First-principles data

SrO$_3$ in No. 41, [100]–[010] shear strain: +1.5% | WC | ΔE vs. the undeformed cell 0.321 meV atom⁻¹ | shear stress σ$_s$ 0.476 GPa
chalcostibite CuSbS$_2$ in No. 62, -0.5% uniaxial strain parallel to [001] | PET-OMat-S (machine-learned potential) | ΔE vs. the undeformed cell 0.092 meV atom⁻¹ | uniaxial stress (+ tensile, − compressive) -0.274 GPa
GeSiC in No. 156, -3% uniaxial strain parallel to [0001] | DFT-PBEsol (remark: doubtful) | ΔE vs. the undeformed cell 9.070 meV atom⁻¹
TaNb$_5$S$_6$ in No. 162, +2% equibiaxial strain in (0001) | DFT-r2SCAN (remark: doubtful) | ΔE vs. the undeformed cell 10.71 meV atom⁻¹
titanite-type CaGe$_2$O$_5$ in No. 15, ε$_{biax}$ = +2% in the (001) plane, all other strains zero | DFT-PBEsol | ΔE vs. the undeformed cell 8.620 meV atom⁻¹ | mean biaxial stress (tension positive) 5.784 GPa
Al$_4$S$_4$TeSe in No. 8, ε$_{biax}$ = -4.5% in the (100) plane, all other strains zero | r2SCAN+D3(BJ) | ΔE vs. the undeformed cell 51.38 meV atom⁻¹ | mean biaxial stress (tension positive) -8.923 GPa
In4SeS3 in Cm, -1% biaxial strain in the (100) plane | rVV10 | ΔE vs. the undeformed cell 1.415 meV atom⁻¹ | mean biaxial stress (tension positive) -0.814 GPa
Bi$_3$S$_3$O$_2$ in No. 139, ε$_{biax}$ = +2.4% in the (001) plane, all other strains zero | r2SCAN+D4 | ΔE vs. the undeformed cell 15.96 meV atom⁻¹ | mean biaxial stress (tension positive) 4.877 GPa
Ba$_2$InO$_3$Br in No. 129, +2% equibiaxial strain in (001) | r2SCAN+D3(BJ) | ΔE vs. the undeformed cell 7.353 meV atom⁻¹ | mean biaxial stress (tension positive) 2.887 GPa
triclinic Mg$_2$V$_2$O$_7$, ε$_{biax}$ = -3% in the (010) plane, all other strains zero | PET-MAD-S 1.6 (machine-learned potential) | ΔE vs. the undeformed cell 14.82 meV atom⁻¹ | mean biaxial stress (tension positive) -6.612 GPa
zinc-blende GaN, +1% equibiaxial strain in (110) | BEEF-vdW | ΔE vs. the undeformed cell 2.662 meV atom⁻¹ | mean biaxial stress (tension positive) 3.661 GPa
Ga$_2$Se$_3$ in No. 109, ε$_{biax}$ = +2.4% in the (001) plane, all other strains zero | PBEsol+D3(BJ) | ΔE vs. the undeformed cell 7.132 meV atom⁻¹ | mean biaxial stress (tension positive) 1.809 GPa
Pd$_5$SnSe$_2$ in No. 139, ε$_{biax}$ = +3% in the (001) plane, all other strains zero | rVV10 (remark: doubtful) | ΔE vs. the undeformed cell 13.97 meV atom⁻¹
SrCaCdAsSb in No. 36, -2% uniaxial strain parallel to [100] | DFT-PBEsol | ΔE vs. the undeformed cell 2.743 meV atom⁻¹ | uniaxial stress (+ tensile, − compressive) -1.545 GPa
WPd$_2$ in No. 71, +2% equibiaxial strain in (001) | EAM (force field) | ΔE vs. the undeformed cell 10.96 meV atom⁻¹ | mean biaxial stress (tension positive) 5.369 GPa
Ag$_2$CdGeTe$_2$Se$_2$ in No. 5, -1.5% equibiaxial strain in (100) | DFT-r2SCAN | ΔE vs. the undeformed cell 1.791 meV atom⁻¹ | mean biaxial stress (tension positive) -0.665 GPa